1. bare tungsten(110), reaction HfCp(NMe2)3 → C11H22HfN3* + H* (by C-H scission; HfCp(NMe2)3 = (cyclopentadienyl)tris(dimethylamido)hafnium) at a full inhibitor layer of 2,2,6,6-tetramethyl-3,5-heptanedione (enol) (bound by Hthd → C11H19O2* + ½ H2; 1.3 per nm²), surface cell area 1.48 nm², p = 10 Pa: transition-state theory on optB88-vdW//r2SCAN+rVV10 (remark: not checked against measurements; a product has no bond to the surface, and might desorb; with estimated vibrations) log10 k_r (reverse reaction, k_r in s⁻¹) at 250 °C 9.6
2. OH-terminated amorphous SiO2 (4.1 OH nm⁻²), reaction OH* + pyrrole → NC4H4* + H2O, surface cell area 1.45 nm², p = 10 Pa: transition-state theory on ωB97M-V//r2SCAN+rVV10 (remark: r2SCAN+rVV10 missed its lab check on sticking probabilities; an approximate top, which may be no true saddle; one patch of a glass that a learned potential made; the slab has a lower form) log10 k_r (reverse reaction, k_r in s⁻¹) at 250 °C 7.7, log10 of the reactive uptake coefficient at 250 °C -13.2
3. amorphous HfO2 with 6.7 OH per nm², reaction [C2H5O]* + MoO2Cl2 → Cl* + [C2H5O]MoO2Cl at a full inhibitor layer of ethanol (bound by EtOH + OH* → C2H5O* + H2O; 5.9 per nm²), 1.19 nm² cell, gas at 10 Pa: transition-state theory on r2SCAN+rVV10 (remark: not checked against measurements; from a constrained structure, not a true saddle; in the adsorbed product the ligand only bridges to the surface; one patch of a glass that a learned potential made; the constraint may raise the top; with estimated vibrations) log10 k_r (reverse reaction, k_r in s⁻¹) at 400 °C 12.5
4. bare Ru(0001), reaction Ru(dmpd)2 → C14H21Ru* + H* (by C-H scission; Ru(dmpd)2 = bis(2,4-dimethylpentadienyl)ruthenium) at a full inhibitor layer of acetic acid (bound by AcOH → C2H3O2* + ½ H2; 7.6 per nm²), less one molecule per cell,, 1.57 nm² cell, gas at 10 Pa: transition-state theory on optB88-vdW//r2SCAN+rVV10 (remark: not checked against measurements; a product has no bond to the surface, and might desorb; with estimated vibrations) log10 k_r (reverse reaction, k_r in s⁻¹) at 250 °C 3.2